Formula & Space group & Case & measured & Functional & Remark & Ionization potential [eV] \\
\hline
WSSe & P-3m1 & sheet, 3 layers & - & HSEsol & doubtful & 5.65 \\
HfSiC2 & - & (11-20)-oriented slab, about 10 Å thick (on the ordered crystal's own axes) & - & r²SCAN & - & 3.79 \\
rhombohedral BiSbTe3 & R3m & nanosheet, 1 layer & - & optB86b-vdW & - & 5.21 \\
quartz (silicon dioxide) & P3221 & (0001) face, 5.5 Å film & SiO2 (amorphous): ionisation energy = 9.4 eV & PW91 & - & 8.29 \\
beta-gallium(III) oxide (100) & - & 17.9 Å film & - & PBE & - & 7.02 \\
Rb2S & - & (111) film, about 9 Å thick, with K for the outermost Rb & - & PBE & - & 3.30 \\
t-hafnia (100) & - & 7.2 Å film & - & PBE & - & 5.94 \\
monoclinic WTeS & C2/m & nanosheet, 1 layer & - & PBE+D3(BJ) & - & 4.77 \\
monoclinic NbTaO5 (010) & Cm & 3.9 Å film & - & PBEsol & - & 6.55 \\
SnGeSb4Te8 & - & nanosheet & - & SCAN & doubtful & 4.53 \\
gallium(III) nitride & - & (110)-oriented slab, about 8 Å thick & - & LDA & - & 6.02 \\
Hf3ZrS4Se4 & Pm & sheet, 2 layers & - & HSE06 & - & 6.28 \\
PbF2 & P41212 & (001) surface, 12.1 Å film & - & r²SCAN & - & 6.75 \\
PbSO3 & P21/m & (010) surface, 10.6 Å film & - & r2SCAN+rVV10 & - & 6.33 \\
FeTeS & P21/c & (010) surface, 11.8 Å film & - & BLYP & doubtful & 4.41 \\
wurtzite AlN & P63mc & (10-10) surface, 10.7 Å film & AlN (P63mc): ionisation energy = 9.5 eV (air-exposed epitaxial film, unchanged after sputter and anneal, synchrotron ARUPS) & PBE & - & 5.60 \\